Computed values

1. GaInNa2Se4 (space group I-4): PET-OMat-S (machine-learned potential) shear modulus (Hill average) 9.33 GPa, Young's modulus (Hill average) 25.11 GPa, elastic constant C11 48.14 GPa, elastic constant C12 22.07 GPa, elastic constant C13 24.12 GPa, elastic constant C33 25.17 GPa
2. ZnSrGe (space group P-6m2): PET-OMat-S (machine-learned potential) shear modulus (Hill average) 31.75 GPa, Young's modulus (Hill average) 76.50 GPa, elastic constant C11 105.0 GPa, elastic constant C12 29.70 GPa, elastic constant C13 13.19 GPa, elastic constant C33 75.70 GPa
3. Sr3RaS4 (space group Cmmm): GAM shear modulus (Hill average) 28.42 GPa, Young's modulus (Hill average) 70.13 GPa, Poisson's ratio (Hill average) 0.234
4. AlInSe2 (space group R3m): PBEsol shear modulus (Hill average) 29.04 GPa, Young's modulus (Hill average) 73.34 GPa, elastic constant C11 92.70 GPa, elastic constant C12 33.84 GPa, elastic constant C13 29.56 GPa, elastic constant C33 92.05 GPa